Computed values

Fe5Ge2 in Ibam, #72, (001) biaxial strain, ε = +2% by SevenNet-0 (machine-learned potential) -> strain energy Es 4.575 meV/atom, mean in-plane stress (negative in compression) 2.885 GPa
CuInSn2O6 in R3, #146, -2% [11-20] uniaxial strain by DFT-r2SCAN -> strain energy Es 3.100 meV/atom, uniaxial stress (tension positive) -3.860 GPa
6H hexagonal perovskite Ba3SrTa2O9, (0001) biaxial strain, ε = +1.6% by DFT-r2SCAN -> strain energy Es 3.993 meV/atom, mean in-plane stress (negative in compression) 2.527 GPa
Y2NiZn in P21/m, #11, -1.6% [001] uniaxial strain by MACE-MPA-0 (machine-learned potential) -> strain energy Es 0.484 meV/atom, uniaxial stress (tension positive) -0.445 GPa
Hg6TeS3Se2, sheet, ε_biax = +1.6% in plane by CHGNet 0.3.0 (machine-learned potential) -> strain energy Es 1.104 meV/atom, mean normal membrane stress (tension positive) 0.318 N/m
InGa6Sb5As2 in R3m, #160, (0001) biaxial strain, ε = +3% by SevenNet-0 (machine-learned potential) -> strain energy Es 11.36 meV/atom, mean in-plane stress (negative in compression) 1.987 GPa
Ir2Rh3Ag in P3m1, +0.75% uniaxial strain along [0001] by PET-MAD-S 1.6 (machine-learned potential) -> strain energy Es 0.781 meV/atom, uniaxial stress (tension positive) 2.370 GPa
UCu2Si2 in P4/nmm, #129, (100) biaxial strain, ε = +3% by SevenNet-l3i5 (machine-learned potential) -> strain energy Es 15.15 meV/atom, mean in-plane stress (negative in compression) 4.962 GPa
β-magnesium pyrovanadate, (001) biaxial strain, ε = +3% by PET-OMAD-S (machine-learned potential) -> strain energy Es 9.646 meV/atom, mean in-plane stress (negative in compression) 3.740 GPa
Cd3Hg2ZnTe6 in P3m1, #156, (0001) biaxial strain, ε = +2.4% by PET-OMat-S+D3(BJ) (machine-learned potential) -> strain energy Es 8.147 meV/atom, mean in-plane stress (negative in compression) 1.606 GPa
K6AsBi in P-6m2, -0.5% biaxial strain in the (10-10) plane by SevenNet-l3i5 (machine-learned potential) -> strain energy Es 0.113 meV/atom, mean in-plane stress (negative in compression) -0.084 GPa
SnSi5C6 in R3, #146, [0001] axis strained by -3%, remaining dimensions unchanged by PET-OMAD-S (machine-learned potential) -> strain energy Es 15.28 meV/atom, uniaxial stress (tension positive) -14.93 GPa